LiYCl4 [C2/m, monoclinic] by vdW-DF-cx => mean atomic volume 24.2 Å³ per atom
Sr2AlNbO6 [I4/m], -1.2% uniaxial strain along [110] by DFT-PBEsol => mean atomic volume 11.6 Å³ per atom
MgIr2Ga [P4/mmm, tetragonal] by DFT-r2SCAN => mean atomic volume 14.1 Å³ per atom
yttrium chromite [R-3c, rhombohedral] by DFT-r2SCAN (remark: not the ground state) => mean atomic volume 10.9 Å³ per atom
CuAl2Se4 [I-42m, tetragonal] by AM05 => mean atomic volume 23.0 Å³ per atom
In3Al2Sb2As3 [R3m], -2% uniaxial strain along [1-100] by DFT-r2SCAN => mean atomic volume 28.5 Å³ per atom
Nb5Mo3 [P4/mmm, tetragonal], (100)-plane biaxial strain: +2% by HISS => mean atomic volume 17.2 Å³ per atom
RbRhSe2 [R-3m, rhombohedral] by PET-OMat-S (machine-learned potential) => mean atomic volume 24.6 Å³ per atom
Fr2Na3I2Cl3 [Cm, monoclinic] by DFT-HSE06 => mean atomic volume 37.7 Å³ per atom
LaPt3Zn2 [P6/mmm] by DFT-r2SCAN => mean atomic volume 18.0 Å³ per atom
MoTi2SiC4 [P3m1] by DFT-PBEsol => mean atomic volume 12.1 Å³ per atom
ordered Ba0.5Ca0.5Se [P6_3/mmc, hexagonal] by SCAN => mean atomic volume 30.7 Å³ per atom